First-principles data

When Tc on the Al site in wurtzite aluminium nitride [#186] (spin state with total moment 5 μB for defect charge -1 and 4 μB for defect charge -2) is calculated with r2SCAN + one-dimensional multiphonon theory with HSE06 coupling (remark: such values missed their lab check badly, and real capture can be far faster), the σn (direct multiphonon, 300 K, q = -1) is 6.6e-18 cm².

When W on Hf's site next to interstitial H in HfZrO4 [Pc] (net spin 1 μB at charge 0 and 2 μB at charge -1, in a metastable form at charge 0) is calculated with r2SCAN + one-dimensional multiphonon theory with HSE06 coupling (remark: from an extrapolated curve; such values missed their lab check badly, and real capture can be far faster), the σn (direct multiphonon, 300 K, q = 0) is 5.7e-15 cm².

We ran r2SCAN + one-dimensional multiphonon theory with HSE06 coupling on Ca on Hf's site next to interstitial H in monoclinic HfO2 [P21/c] (net spin 1 μB at charge -2 and 0 μB at charge -3, in a metastable form at charge -2) (remark: one charge is never the lowest (negative U); the pair isn't bound at some charges; depends on where the coupling is taken; such values missed their lab check badly, and real capture can be far faster) and found that its σn (direct multiphonon, 300 K, q = -2) is 1.8e-18 cm².

When vanadium on the Ga site in β-gallium sesquioxide [#12] (Ga site with O coordination number 6 and average bond distance 2.00 Å, supercell moment 1 μB for charge +1, 2 μB for charge 0) is calculated with r2SCAN + one-dimensional multiphonon theory with HSE06 coupling (remark: the host also self-traps holes; other routes probably dominate; such values missed their lab check badly, and real capture can be far faster), the σp(T = 300 K) for direct multiphonon capture of a hole at a defect of charge 0 is 5.5e-21 cm².

We ran r2SCAN + one-dimensional multiphonon theory with HSE06 coupling on the C self-interstitial complexed with Mg on the Si site in 4H-carborundum (quasi-cubic (k) Si site, total magnetic moment 0 μB for q = +2 and 1 μB for q = +1, metastable configuration for q = +1) (remark: the same atoms are lower as another defect; such values missed their lab check badly, and real capture can be far faster) and found that its σp(T = 300 K) for direct multiphonon capture of a hole at a defect of charge +1 is 3.5e-18 cm².